First-principles data

Compound & Symmetry & Case & Theory & Remark & net magnetization [μB per atom] & measured \\
\hline
La2NiTiO6 & P4/mmm & - & GGA-PBE & - & 0.05 & - \\
RuZrSr$_2$O$_6$ & I4/m & -1% biaxial strain in the (001) plane & DFT-LDA & - & 0.20 & - \\
cubic RuCaO$_3$ & Pm$\bar{3}$m & at 2.5 GPa & GGA-PBE & - & 0.34 & - \\
VPbO$_3$ & P4mm & - & SCAN & - & 0.20 & - \\
Ni$_5$Co$_4$Fe$_2$Mn & Pmmm & +2.4% uniaxial strain along [001] & DFT-LDA & - & 1.26 & - \\
Ge2VBiS5 & P3m1 & at 6 GPa & r²SCAN+rVV10 & - & 0.22 & - \\
Pb2TiMnO6 & P4/mmm & - & r²SCAN+rVV10 & - & 0.30 & - \\
3C-CrBaO$_3$ & - & - & GGA-PBEsol & not the ground state & 0.40 & - \\
CrS$_2$ & Fd$\bar{3}$m & started as R-3m & r2SCAN meta-GGA & - & 0.70 & - \\
CoPtAl2 & P4/mmm & - & optB86b-vdW & - & 0.19 & - \\
V5CoAs3 & P63/mcm & - & GGA-PBE & - & 0.00 & - \\
Mn$_2$PCl & Cm & - & GGA-PBE & - & 0.00 & - \\
Mn2SbPb & P-6m2 & - & GGA-PBE & - & 1.61 & - \\
Fe2O3 & R-3c & - & GGA-PBE & - & 0.40 & Fe2O3 (γ, spinel, Fd-3m): saturation moment per atom 0.46 μB \\
NbCrS$_4$ & Cmmm & - & r2SCAN meta-GGA & - & 0.46 & - \\
In$_3$IrV$_2$ & P6$_3$/mmc & - & GGA-PBE & - & 0.00 & - \\